Simulation summary

With rVV10, we obtain for a tellurium-on-bromine substitution (TeBr) in HfCl2Br2 (space group P2/c) (site fraction 1/12) a substitution energy of 2.9 eV.
Calculations on an indium-on-palladium substitution (InPd) (site 3 of 4) in intermetallic Nb2PtPd9 (space group P4/mmm) (site fraction 1/18) with DFT-r2SCAN (remark: doubtful) yield a substitution energy of 1.5 eV.
Calculations on a titanium-on-niobium substitution (TiNb) in NbSi2 (niobium silicide) (space group P3_112) (site fraction 1/9) with PET-OMat-S (machine-learned potential) yield a substitution energy of 0.0 eV.
With DFT-PBEsol, we obtain for a sulfur-on-arsenic substitution (SAs) (site 5 of 6) in Ga5BAs6 (space group P1) (site fraction 1/24) (remark: doubtful) a substitution energy of -0.2 eV.
Calculations on a zinc-on-manganese substitution (ZnMn) in intermetallic MnFe4 (space group R-3m) (site fraction 1/7) with optPBE-vdW (remark: doubtful: it includes the strain energy of another functional's geometry) yield a substitution energy of 0.1 eV.
With MS0, we obtain for a gallium-on-mercury substitution (GaHg) in ordered Cd0.75Hg0.25S (space group P-43m) (site fraction 1/4) (remark: doubtful) a substitution energy of -0.4 eV.
Calculations on a boron-on-carbon substitution (BC) (next to 1 Mo and 3 Si) in MoWSi3C5 (space group R3m) (site fraction 1/20) with DFT-PBEsol yield a substitution energy of 1.0 eV.
With OFR2, we obtain for a nickel-on-cobalt substitution (NiCo) (6-fold site) in intermetallic Co2Al5 (space group P6_3/mmc) (site fraction 1/8) (remark: doubtful: it includes the strain energy of another functional's geometry) a substitution energy of 0.0 eV.
With MACE-MPA-0 (machine-learned potential), we obtain for a cadmium-on-gold substitution (CdAu) in intermetallic LaPdAuIn (space group R3m) (site fraction 1/8) a substitution energy of 0.6 eV.
With r²SCAN+rVV10, we obtain for a tin-on-aluminum substitution (SnAl) (site 3 of 6) in intermetallic RuCu3Al6 (space group P3m1) (site fraction 1/24) (remark: doubtful: it includes the strain energy of another functional's geometry) a substitution energy of 0.8 eV.
Calculations on an iodine-on-selenium substitution (ISe) (next to 1 Hg and 3 Mg) in ordered Mg0.5Hg0.5Se (space group Pmn2_1) (site fraction 1/16) with DFT-HSE06 (remark: doubtful: it includes the strain energy of another functional's geometry) yield a substitution energy of 1.2 eV.
With DFT-r2SCAN, we obtain for Ge substituting for Ga in Ta4ZnGaC2 (space group P-6m2) (1 in 4) (remark: doubtful) a substitution energy of 0.3 eV.
With BEEF-vdW, we obtain for a silicon-on-carbon substitution (SiC) (site 1 of 2) in Mo2C (molybdenum carbide) (space group P-31m) (site fraction 1/9) (remark: doubtful: it includes the strain energy of another functional's geometry) a substitution energy of 2.7 eV.
Calculations on a strontium-on-vanadium substitution (Sr(V)) in B2 RuV (site fraction 1/16) with DFT-PBEsol yield a substitution energy of 3.4 eV.
With rMS-RPBEl, we obtain for a scandium-on-titanium substitution (ScTi) in intermetallic Mg2TiGa (space group P4/mmm) (site fraction 1/8) (remark: doubtful: it includes the strain energy of another functional's geometry) a substitution energy of -0.6 eV.
With TM, we obtain for a rhodium-on-hafnium substitution (RhHf) in HfSe3 (hafnium selenide) (space group P2_1/m) (site fraction 1/8) (remark: doubtful: it includes the strain energy of another functional's geometry) a substitution energy of 4.5 eV.
Calculations on a europium-on-strontium substitution (EuSr) in intermetallic Sr2Ag3AlSn4 (space group C222) (site fraction 1/6) with DFT-r2SCAN (remark: doubtful: it includes the strain energy of another functional's geometry) yield a substitution energy of 0.0 eV.
With PET-OMAD-S (machine-learned potential), we obtain for a cadmium-on-indium substitution (CdIn) (3-fold site) in intermetallic Ba2AgIn2 (space group C2/m) (site fraction 1/12) a substitution energy of 0.3 eV.
With r²SCAN+D3(BJ), we obtain for a germanium-on-antimony substitution (GeSb) in SbSeCl (space group R-3m) (site fraction 1/8) a substitution energy of 0.5 eV.
With r²SCAN+SOC, we obtain for a silver-on-rhodium substitution (AgRh) (site 2 of 3) in Sr2MgRh4As3 (strontium magnesium rhodium arsenide) (space group C222) (site fraction 1/12) (remark: doubtful: it includes the strain energy of another functional's geometry) a substitution energy of 1.4 eV.
With DFT-PBEsol, we obtain for a thallium-on-gallium substitution (TlGa) (5-fold site) in intermetallic Ba2CuGa3Al4 (space group C222) (site fraction 1/9) a substitution energy of 0.6 eV.
Calculations on a scandium-on-niobium substitution (ScNb) in A15 IrNb3 (site fraction 1/24) with DFT-PBEsol yield a substitution energy of 0.1 eV.
Calculations on platinum at a substitutional site (PtNi) in hcp Ni (site fraction 1/36) with rMS-RPBEl (remark: doubtful: it includes the strain energy of another functional's geometry) yield a substitution energy of -0.2 eV.
Calculations on a bismuth-on-germanium substitution (BiGe) in Ir2Mg4GeSi (space group P-6m2) (site fraction 1/4) with r²SCAN+SOC (remark: doubtful: it includes the strain energy of another functional's geometry) yield a substitution energy of 1.9 eV.